DFT results

[r²SCAN+SOC] Cd3Sn3BiAs2Sb3 [Cm] (remark: doubtful: it includes the strain energy of another functional's geometry): mixing energy relative to CdSnAsSb and CdSnBiSb in the R3m structure = 0.744 meV/atom